DFT results

Task: estimate the HSE06 result for TaZn3 (space group P-6m2).
Answer: V/N 16.0 Å3/atom

Q: What does r2SCAN give for Zr4Pd4Cu4Ga2AlIn (space group I-42m)?
A: The a-axis lattice constant is 6.321 Å, the c lattice constant is 12.88 Å, the D_calc is 8.554 g/cm^3 and the mean distance to the closest neighbouring atom is 2.697 Å.

Task: estimate the HSE06+D3(BJ) result for HfSSe (space group C2/m) (at 3 GPa).
Answer: computed band gap Eg 1.02 eV

Q: What does HSE06 give for BeZnGe2N4 (space group Ama2) (remark: doubtful: two programs disagree under PBEsol)?
A: The E_form is -0.40 eV/atom.

Q: What does LDA give for Co4IrPtNi2Al8 (space group Fmm2) (on the lattice of Ru4IrPtNi2Al8)?
A: The computed band gap Eg is 0.00 eV.

Q: What does PET-OMAD-S (machine-learned potential) give for Ag2HgSnSSe3 (space group Cm)?
A: The lowest zone-centre optic mode frequency (negative when imaginary) is 23.15 cm-1.

Q: What does DD-r²SCANH give for C4H10Se (space group P1) (+1.5% biaxial strain in the (010) plane)?
A: The computed min. direct gap is 6.636 eV.

Task: estimate the rVV10 result for Xe (space group P63/mmc).
Answer: V/N 54.2 Å3/atom

Q: What does rVV10 give for C4MnNSe5 (space group C2/c)?
A: The mean distance between the Se site and its first-shell neighbors is 1.707 Å.

Q: What does LDA give for In2B4PSb5 (space group P3m1) (-0.75% biaxial strain in the (0001) plane)?
A: The density of states N(E) averaged over approximately EF ± 0.4 eV is 0.334 states/eV per atom.

Task: estimate the r2SCAN result for La2CoCuO6 (lanthanum cobalt copper oxide) (space group R-3).
Answer: V/N 11.5 Å3/atom

Task: estimate the PBEsol result for Au3Ni4In2 (space group C2/m).
Answer: lowest zone-centre optic mode frequency (negative when imaginary) 54.15 cm-1

Q: What does PBEsol give for CoPdSi4 (space group P4/mmm)?
A: The stiffness matrix element C33 is 211.0 GPa, the stiffness matrix element C44 is 73.94 GPa, the Poisson's ratio (Voigt–Reuss–Hill average) is 0.355, the longitudinal sound speed in the polycrystalline material is 6.534 km s⁻¹, the transverse acoustic velocity vT in polycrystalline form is 3.099 km s⁻¹ and the elastic Debye temperature θD is 430.9 K.

Task: estimate the HSE06+D3(BJ) result for SnPt4S7Se3 (space group P3m1).
Answer: computed band gap Eg 0.35 eV

Task: estimate the HSE06 result for intermetallic Co2Fe5Pd (space group Imm2).
Answer: computed band gap Eg 0.00 eV

Task: estimate the MACE-MPA-0 (machine-learned potential) result for NiInGaTe4 (space group I-4).
Answer: lowest zone-centre optic mode frequency (negative when imaginary) 53.32 cm-1